We ran PBEsol on the band of the O-H stretch of OH bonded to two Hf (one mode per cell) at the reacting site after the step O-H* + MoO2Cl2 → O-MoO2Cl* + HCl on hydroxylated monoclinic HfO2(001) (bridging OH density 7.6 nm⁻²) (cell area 1.1 nm²) (remark: such values missed their lab check in r2SCAN+rVV10; the product may have lower forms) and found that its harmonic wavenumber is 3733 cm-1.
When the band of the skeletal bend at N bonded to two C and Hf (mixed with the skeletal bend at Hf bonded to three N and two O; the 2nd highest in wavenumber of 3 such; 2 modes per cell) at the reacting site after the step O-H* + Hf(NEt2)4 → O-Hf(NEt2)3* + HNEt2 on low-cristobalite SiO2(101) (single-silanol coverage: 4.9 nm⁻²) (cell area 1.6 nm²) is calculated with r2SCAN+rVV10 (remark: such values missed their lab check in r2SCAN+rVV10; the product may have lower forms; less sure, as it couples to atoms that were held), the harmonic wavenumber (intensity-weighted mean) is 482 cm-1 and the harmonic wavenumber with D in place of H is 433 cm-1.
When C on Si's site next to Mg on Si's site in 4H-SiC (space group P63mc) (4H polytype, charge +1, Cs symmetry, local vibrational mode: the highest of 4, mainly a stretch of C-C) is calculated with RPBE at r2SCAN's lattice (remark: the ground state's spin is unsure), the harmonic wavenumber is 1209 cm-1.
When the band of the rock of CH3 bonded to Si (the higher in wavenumber of 2 such; 3 modes per cell) at the reacting site after the step SiMe3(NMe2) → SiMe3* + NMe2* on bare Rh(111) (1.0 nm² cell) is calculated with r2SCAN+rVV10 (remark: such values missed their lab check in r2SCAN+rVV10; the product may have lower forms), the harmonic wavenumber (intensity-weighted mean) is 815 cm-1 and the harmonic wavenumber with D in place of H is 670 cm-1.
When a gain peak (mostly the antisymmetric C-H stretch of CH3 bonded to N; the lower in wavenumber of 2 such) in the infrared difference spectrum (after less before, reacting groups only, field normal to the surface, 20 cm-1 line width) of the step Hf(NMe2)4 → Hf(NMe2)3* + NMe2* on Ru(0001), with a quarter layer of O in hcp hollows (2×2) (1.0 nm² cell) is calculated with r2SCAN+rVV10 (remark: such values missed their lab check in r2SCAN+rVV10; the product may have lower forms), the harmonic wavenumber is 3046 cm-1.
We ran HSE06 at r2SCAN's lattice on O_{i}–Ga_{Si} in zinc-blende Si0.5Ge0.5 (space group F-43m, No. 216) (an ordered alloy, charge -1, Cs symmetry, local vibrational mode: the 3rd highest of 3, in a phonon gap) (remark: its lab check passed, but had no case like this) and found that its harmonic wavenumber (64-site cell, one k-point) is 255 cm-1.
When the band of the bend of OH bonded to two Zn (the higher in wavenumber of 2 such; one mode per cell) at the reacting site before the step O-H* + Si(OEt)4 → O-Si(OEt)3* + EtOH on amorphous InGaZnO4 surface with 6.9 OH groups per nm² (cell area 1.2 nm²) is calculated with r2SCAN+rVV10 (remark: such values missed their lab check in r2SCAN+rVV10; one small patch, and a learned potential made the glass), the harmonic wavenumber is 723 cm-1 and the harmonic wavenumber with D in place of H is 550 cm-1.
We ran HSE06 at r2SCAN's lattice on V_{Zn}–Al_{Zn} in zinc-blende ZnSe (space group F-43m, No. 216) (charge -1, Cs symmetry, local vibrational mode: the 3rd highest of 3) and found that its harmonic wavenumber (64-site cell, one k-point) is 341 cm-1.
When the band of the wag of CH2 bonded to two C (mixed with the C-C stretch of CH2 bonded to two C; C-C stretch of CH bonded to two C and Ru; the lower in wavenumber of 2 such; one mode per cell) at the reacting site after the step Ru(chd)(CO)3 → Ru(chd)(CO)2* + CO (chd = 1,3-cyclohexadiene) on β-Si3N4(0001) with 6.0 NH2/nm² and 6.0 NH/nm² (cell area 1.5 nm²) is calculated with PBEsol (remark: such values missed their lab check in r2SCAN+rVV10; the product may have lower forms), the harmonic wavenumber is 1245 cm-1.
We ran PBEsol at r2SCAN's lattice on Sc_{Hf}–N_{O} in ordered Hf0.5Zr0.5O2 (space group Pc, No. 7) (polar orthorhombic phase, Hf and Zr in alternate (001) planes, charge 0, at a 3-fold site of O, C1 symmetry, local vibrational mode: the only one, mainly a stretch of O-N) (remark: its lab check passed, but had no case like this; may lie within the host's longitudinal optical band) and found that its harmonic wavenumber is 823 cm-1.
We ran r2SCAN on La_{Al}–C_{Al} in sapphire (Al2O3) (charge +1, C1 symmetry, local vibrational mode: the highest of 3) (remark: its lab check passed, but had no case like this) and found that its harmonic wavenumber is 1443 cm-1, its harmonic wavenumber (¹³C in place of ¹²C at the defect's C) is 1401 cm-1 and its harmonic wavenumber (¹⁸O in place of ¹⁶O at an O 1.28 Å from the defect's C) is 1430 cm-1.
When N on S's site next to Ta on W's site in 2H-WS2 (space group P63/mmc) (2H polytype, at the measured lattice, charge -1, Cs symmetry, local vibrational mode: the highest of 4) is calculated with r2SCAN, the harmonic wavenumber is 618 cm-1 and the harmonic wavenumber (¹⁵N in place of ¹⁴N at the defect's N) is 599 cm-1.
We ran PBEsol on N on Se's site next to O on Se's site in 2H-WSe2 (space group P63/mmc) (2H polytype, at the measured lattice, charge -1, C3v symmetry, local vibrational mode: the 3rd highest of 5, shared by the defect's N and O) and found that its harmonic wavenumber is 502 cm-1.
When N on S's site next to Nb on Mo's site in 2H-MoS2 (space group P63/mmc) (2H polytype, at the measured lattice, charge -1, Cs symmetry, local vibrational mode: the 2nd highest of 4) is calculated with HSE06, the harmonic wavenumber is 580 cm-1.
We ran PBEsol on the band of the bend of SiH bonded to three Si (4 modes per cell) at the reacting site after the step Ga(CH3)3(g) → Ga(CH3)2* + CH3* (at two bonded surface atoms (bare Si and bare Si)) on Si(110) surface with all other sites capped by H (cell area 1.3 nm²) (remark: the product may have lower forms) and found that its harmonic wavenumber (intensity-weighted mean) is 590 cm-1.
We ran RPBE at r2SCAN's lattice on Cu_{Zn}–Al_{Zn} in zincite (ZnO) (charge 0, C1 symmetry, local vibrational mode: the 2nd highest of 7, mainly a stretch of O-Al) (remark: its lab check passed, but had no case like this; the structure may be metastable in r2SCAN) and found that its harmonic wavenumber is 687 cm-1.
We ran HSE06 at r2SCAN's lattice on Ti_{In}–C_{O} in cubic In2O3 (charge +1, C1 symmetry, local vibrational mode: the highest of 2) (remark: its lab check passed, but had no case like this) and found that its harmonic wavenumber is 871 cm-1.
When the band of the In-C stretch of CH3 bonded to In (one mode per cell) at the reacting site after the step InMe3 → InMe2* + Me* on bare Mo(110) (1.1 nm² cell) is calculated with rev-vdW-DF2 (remark: such values missed their lab check in r2SCAN+rVV10; the product may have lower forms), the harmonic wavenumber is 471 cm-1.
We ran r2SCAN on the P_{i} defect in cubic InP (space group F-43m, No. 216) (charge -1, C2 symmetry, further mode above the host's phonon bands: the 2nd highest of 3, largest on a P with 4 In as neighbours) (remark: may depend on the cell's size and k-points) and found that its harmonic wavenumber is 358 cm-1.
We ran RPBE at r2SCAN's lattice on Si on Y's site next to a vacancy of O in cubic Y2O3 (space group Ia-3) (charge +2, C1 symmetry, local vibrational mode: the 3rd highest of 4, mainly a stretch of O-Si) (remark: its lab check passed, but had no case like this) and found that its harmonic wavenumber is 745 cm-1.
We ran PBEsol at r2SCAN's lattice on In on Ga's site next to Mg on Ga's site in wurtzite GaN (space group P63mc) (charge -1, Cs symmetry, local vibrational mode: the 2nd highest of 3, in a phonon gap) (remark: its lab check passed, but had no case like this) and found that its harmonic wavenumber is 357 cm-1.
We ran r2SCAN on V_{La}–Al_{La} in A-La2O3 (charge -3, C1 but nearly Cs symmetry, local vibrational mode: the 2nd highest of 4) (remark: its lab check passed, but had no case like this) and found that its harmonic wavenumber is 666 cm-1.
When Hf on Al's site next to interstitial H in rhombohedral LaAlO3 (space group R-3c) (charge 0, C1 symmetry, local vibrational mode: the 2nd highest of 3 found about its light atoms) is calculated with HSE06 at r2SCAN's lattice, the harmonic wavenumber is 1450 cm-1.
We ran rev-vdW-DF2 on the band of the rock of CH2 bonded to C and Ir (mixed with the skeletal bend at C bonded to three C and Ru; twist of CH2 bonded to C and Ir; one mode per cell) at the reacting site after the step Ru(EtCp)2 → C14H17Ru* + H* (Ru(EtCp)2 dissociates at a C-H bond of an ethyl's CH3) on clean Ir(111) (cell area 1.0 nm²) (remark: such values missed their lab check in r2SCAN+rVV10; the product may have lower forms) and found that its harmonic wavenumber is 743 cm-1.